{"compound": "CuMgP2O7", "space_group": "#15", "method": "BEEF-vdW", "remark": "doubtful: it includes the strain energy of another functional's geometry", "formation energy from the elements [eV atom⁻¹]": -2.09}
{"compound": "InBi", "system": "(010) surface slab, film thickness ~8 Å, plane indexed on the ordered lattice, Al replacing the outermost In atoms", "method": "TASK", "computed energy gap [eV]": 0.00}
{"compound": "Zr4NiP", "space_group": "#124", "system": "Pt incorporated on the Ni sublattice (Pt_Ni), Pt doping level: 25%", "method": "PBEsol+DMFT", "largest long-lived d-shell local moment in the paramagnetic state [Bohr magnetons]": 0.045, "maximum instantaneous local moment of a d shell [Bohr magnetons]": 1.055}
{"compound": "Cs3RbNa2As2", "space_group": "P3m1", "method": "HSEsol", "computed energy gap [eV]": 0.68}
{"compound": "Ti3Pd5", "space_group": "#123", "system": "Sn incorporated on the Pd sublattice (Sn_Pd) (next to 2 Pd and 8 Ti), 1/20 substitution", "method": "DFT (r2SCAN)", "energy of substitution [eV]": 0.27}
{"compound": "Hf3Ta3NbC7", "space_group": "P1", "system": "Cl substituting for C (site 4 of 7), 1 in 14", "method": "r2SCAN+SOC", "density of states within about 0.4 eV of the Fermi energy [states/eV per atom]": 0.282}
{"compound": "Y8C3N", "space_group": "R-3m", "system": "neutral Y vacancy (next to 2 C and 1 N), 24-atom cell, from the pure elements", "method": "MACE-MPA-0 (machine-learned potential)", "formation energy E_f [eV]": 2.98}
{"compound": "LaTaN2O", "space_group": "#11", "system": "C incorporated on the N sublattice (C_N) (4-fold site), 1/12 substitution", "method": "DFT-PBEsol", "energy of substitution [eV]": 4.37}
{"compound": "monoclinic HfO2", "space_group": "P21/c", "method": "r2SCAN0", "computed widest gap in the density of states around EF [eV]": 6.735, "computed energy separation between the highest filled and lowest empty states [eV]": 6.735, "experiment": "band gap = 6.0 eV (monoclinic, approximate)"}
{"compound": "Hf4ZrTiN6", "space_group": "#2", "method": "DFT (r2SCAN)", "length of lattice vector a [angstrom]": 3.184, "b lattice parameter [angstrom]": 5.513, "c-axis lattice parameter [angstrom]": 8.400}
{"compound": "Pd5AgP", "space_group": "P4/mmm", "method": "hybrid DFT (HSE06)", "density of states within about 0.4 eV of the Fermi energy [states/eV per atom]": 0.317}
{"compound": "CaGe2O5", "space_group": "#2", "system": "Mo incorporated on the Ge sublattice (Mo_Ge) (site 2 of 3), 1/12 substitution", "method": "hybrid DFT (HSE06)", "computed widest gap in the density of states around EF [eV]": 2.380, "computed energy separation between the highest filled and lowest empty states [eV]": 2.380, "net spin magnetisation per cell [Bohr magnetons]": 2, "largest atomic spin magnetic moment [Bohr magnetons]": 1.204}
{"compound": "L12 FePd3", "space_group": "#221", "system": "Re incorporated on the Pd sublattice (Re_Pd), 1/24 substitution", "method": "optB86b-vdW", "remark": "doubtful: it includes the strain energy of another functional's geometry", "energy of substitution [eV]": 1.03}
{"compound": "(11-20) RaPbTeO6 surface", "space_group": "#149", "system": "5.5 Å slab", "method": "DFT-PBEsol", "E_vac − E_VBM [eV]": 6.85}
{"compound": "(11-20) BaNbRhO6 surface", "space_group": "#149", "system": "10.5 Å slab", "method": "DFT (r2SCAN)", "surface energy [J m-2]": 0.53}
{"compound": "FePd7", "space_group": "Fm-3m", "system": "neutral Pd-on-Fe antisite, 32-atom cell, Fe-rich", "method": "DFT-PBEsol", "formation energy E_f [eV]": 0.20}